Formula; Space group; Case; Theory; Remark; Result
γ-Y2Si2O7; P21/c; Mg on Y's site; r2SCAN with HSE06 band edges; further charges may be stable; "ZPL position for electron capture by a center of charge 0 5.03 eV; dFC (electron capture, initial charge state 0) 1.44 eV; mean phonon energy ħω for electron capture at q = 0 73 meV; lower bound to the Huang-Rhys S factor for electron capture at a centre in charge state 0 19.6; classical nonradiative multiphonon (NMP) barrier for electron capture in charge state 0 2.23 eV; photoluminescence peak energy for radiative recombination of a conduction-band electron with the defect in charge state 0 3.59 eV"
SrZrO3; Pnma; Sr on Zr's site; r2SCAN with HSE06 band edges; further charges may be stable; spectral width of the emission at T = 300 K (e⁻ capture, initial q = -1) 0.72 eV
rhombohedral Li7NbO6; R3, rhombohedral; W-on-Nb substitution; r2SCAN with HSE06 band edges; The perfect crystal gains by a distortion that a defect or a carrier set off in another calculation, so it is probably unstable at 0 K, and these numbers are for the undistorted form; "unpaired electron number in the q = +1 state 0.00; unpaired electron number in the q = 0 state 1; unpaired electron number in the q = -1 state 2"
MnP-type nickel germanide; -; isolated Cr solute atom; DFT-r2SCAN; it replaces Ni; "dissolution enthalpy under solute-saturated conditions 0.66 eV; ΔV on adding the solute 4.5 Å³ per solute atom; magnetic moment m of the solute 2.5 Bohr magnetons"
PdPoCl2; P21/m; -; r2SCAN+rVV10; -; enthalpy of formation -0.69 eV atom⁻¹
Pb2NbO2(SeO3)2Cl; P21; interstitial H, in the growth that favours it most; r2SCAN with HSE06 band edges; -; formation energy for EF in the middle of the band gap 0.11 eV
wurtzstannite Cu2HgGeS4; -; neutral Hg vacancy defect, Hg-rich growth conditions; DFT-r2SCAN; -; "formation energy of the unrelaxed defect 1.11 eV; net moment change 0.0 Bohr magnetons"
YMgAlSe4; Imma; V on Mg's site; DFT-HSE06; -; "(0/+) donor level above the valence band 0.69 eV; (0/+) donor level below the conduction band 0.71 eV"
orthorhombic Ca2SnS4; Pnma, orthorhombic; (1 0 0) facet, Ca-terminated, with 2 S beneath, from the bulk band edges; DFT-HSE06; -; ionization potential (IP) 7.21 eV
cubic Bi3Ga5O12; Ia-3d, cubic; N-on-O substitution; r2SCAN with HSE06 band edges; -; "(-/0) acceptor level above the valence band 1.07 eV; (-/0) acceptor level below the conduction band 3.34 eV"
cubic LuNi4Cd; F-43m, cubic; (1 0 0) facet, terminated by 2 Ni, with Lu beneath; DFT-r2SCAN; -; electron work function 4.41 eV
orthorhombic CuPdSbS3; P2_12_12_1, orthorhombic; Pd vacancy defect, growth conditions giving the lowest defect formation energy; r2SCAN with HSE06 band edges; further charges may be stable; formation energy for EF in the middle of the band gap 1.05 eV